First-principles data

We ran r²SCAN+rVV10 on the reaction In-O + NH3 → In-NH2 + H-O of one molecule with one In-O bond in In2O3 (amorphous) (at one 2.21 Å bond picked for a low transition state, with the attacked In bonded to 5 O, and the leaving O to 4 In at angles of 86°, 94° and 146° to the bond, with the molecule beside it, before it reacts) (remark: a learned potential made the glass; other bonds change too) and found that its Bader charge of the attacked In is 1.88 e, its Bader charge of the leaving O is -1.29 e, its Bader charge of the molecule's N is -1.38 e and its Bader charge of the transferred H is 0.49 e.